DFT results

Al7Ni5Rh2 (space group P2/m), neutral Va_{Al} (site 2 of 4), 28-atom cell; DFT-PBEsol; D(E) averaged from about 0.4 eV below to about 0.4 eV above E_F 0.471 states/eV per atom
La5Ir2Zn5 (space group C2/m), (100) surface, 17.2 Å film; HSE12s; D(E) averaged from about 0.2 eV below to about 0.2 eV above E_F 0.742 states/eV per atom
ordered Ga0.6Al0.4P0.6Sb0.4 (100) (space group Imm2), 8.1 Å film; SevenNet-0 (machine-learned potential); specific surface energy 0.54 J/m2
BiKO3 (space group Pn-3), neutral Va_{K} (3-fold site), 60-atom cell; DFT (r2SCAN); mean outward relaxation of the nearest neighbours around the defect 0.016 angstrom; maximum atomic displacement in the host lattice 0.988 angstrom
ordered MoSe0.5Te1.5 (space group Cm), nanosheet, 3 layers; v2-sregTM; theoretical direct gap E_g,dir 0.693 eV
IrPtCuAl (space group F-43m), Pd substituting for Pt, 1 in 8; DFT-PBEsol; D(E) averaged from about 0.4 eV below to about 0.4 eV above E_F 0.422 states/eV per atom
PdPtTi (space group Pnma), neutral Ti_{Pd}, 24-atom cell, from the pure elements; hybrid DFT (HSE06) (remark: doubtful: it includes the strain energy of another functional's geometry); formation energy E_f 0.53 eV
keatite (SiO2) (space group P4_32_12), Pd_{Si} (site 1 of 2), 1 in 12; PBEsol+SOC; net μ_spin per cell 1.977 μ_B; maximum site-projected spin moment 0.791 μ_B; largest orbital moment magnitude on any atom 0.017 μ_B
alpha-MoB2, Na_{Mo}, 1 in 18; DFT (LDA) (remark: doubtful: it includes the strain energy of another functional's geometry); ΔE_sub 0.76 eV
Al2BaS4 (100) (space group P4/nbm), 7.7 Å film; DFT (r2SCAN); electron affinity 2.58 eV
BaSrZn2Sn2 (space group P-3m1), (11-20) surface, 9.2 Å film; PET-OMAD-S (machine-learned potential); specific surface energy 0.70 J/m2
ordered YIn0.25Ga0.75Al2 (space group I4/mmm); DFT-PBEsol; longitudinal acoustic velocity (polycrystalline average) 5.596 km/s; speed of sound (shear waves, polycrystal) 3.417 km/s; Debye temperature from elastic constants 420.2 K
Zn4Au2Zr3 (001) (space group C2/m), 14.0 Å film; hybrid DFT (HSE06) (remark: doubtful: it includes the strain energy of another functional's geometry); specific surface energy 1.41 J/m2
Cd4OSe2S (space group Pc); DFT (r2SCAN); formation energy -0.85 eV/atom
NbLuO4 (space group I4_1/amd); DFT-PBEsol; median of the energy distribution of optical transitions 8.033 eV; directionally averaged hole effective mass (harmonic mean) 1.452 mₑ
Al2VTi3N2 (11-20) (space group P3m1), 5.9 Å film; DFT-PBEsol; specific surface energy 2.48 J/m2
TaBa2RbO5 (space group Immm); DFT (LDA); theoretical band gap 3.19 eV
KIBr2 (space group R-3m); RS-DDH; theoretical largest gap near E_F 4.279 eV; theoretical electronic gap between occupied and empty levels 4.279 eV
Cu3Ni2Ru (space group Pm); DFT-PBEsol; lattice parameter along the a axis 4.378 angstrom; cell length b 2.519 angstrom; lattice parameter c 6.202 angstrom; crystallographic density D_x 9.935 g cm⁻³; average nearest-neighbor distance 2.483 angstrom; average distance between Ru and its 12 nearest neighbours 2.536 angstrom
Sn2NiMg (space group Cmmm); hybrid DFT (HSE06); D(E) averaged from about 0.4 eV below to about 0.4 eV above E_F 0.273 states/eV per atom
ordered Ba2AsCl0.5I0.5 (space group P2/m), Se_{Cl}, 1 in 4; GAM; net μ_spin per cell 0.999 μ_B; maximum site-projected spin moment 0.179 μ_B
double perovskite ReLa2LiO6; hybrid DFT (HSE06); theoretical largest gap near E_F 1.695 eV; theoretical electronic gap between occupied and empty levels 1.385 eV; maximum site-projected spin moment 1.070 μ_B
Ca2HgI4 (space group R-3m), neutral Hg vacancy, 28-atom cell, from the pure elements; SCAN (remark: doubtful: it includes the strain energy of another functional's geometry); formation energy E_f -0.14 eV
NaLiTe (space group P4/nmm), (100) surface, 11.2 Å film; DFT-PBEsol; specific surface energy 0.43 J/m2